DFT results

PBEsol on r²SCAN+rVV10 geometries predicts that a free-standing (001) slab of polar orthorhombic (Pca21) HfO2 with 6 cation layers (polar axis along c, 1×2 supercell (52 Å²) with 2 OH⁻ adsorbed on the positive surface and 2 H⁺ on the negative surface, 2 Lu substituting for Hf and 1 oxygen vacancy, dopants in the outermost cation layer of the positive polar surface) (remark: not checked against measurements; includes a lasting rearrangement of the host; sensitive to the arrangement of H) has a change in vacuum-level discontinuity on dopant incorporation (surface with positive polarization charge minus surface with negative polarization charge) of -0.11 eV.

ωB97M-V/SMD//B3LYP-D4 with no outer waters predicts that [In(C5H7O2)(OH)(H2O)3]+ in water (octahedral, singlet, ligand bound by 2 carbonyl O; ligand, in any protonation state: acetylacetonate) has a partial charge on In from IAO population analysis of 1.61 e, an intrinsic atomic orbital charge on the acetylacetonate ligand of -0.48 e, an IAO group charge averaged over the water ligands of 0.16 e, an IAO partial charge of the OH ligand of -0.61 e and a most positive IAO partial charge among the hydrogen atoms of 0.438 e.

RPBE//r²SCAN+rVV10 gives the reaction Ru* + 2 HCl(g) + CO(g) → RuCl2(CO)(g) + H2(g) at the added Ru atom (originally bonded to 3 Ru) on Ru(0001) slab with an adatom (simulation cell with a 1.57 nm² cross-section parallel to the surface) (remark: not checked against measurements; another spin state is close in energy; its electronic state is in doubt) a ΔE_rxn per atom removed (overall reaction) of -0.65 eV.

B2GP-PLYP-D3(BJ)//ωB97X-D3(BJ) gives the gas-phase dissociation GaH(NMe3) → GaH + NMe3 (remark: not checked against measurements) a dissociation energy at 0 K of 0.66 eV.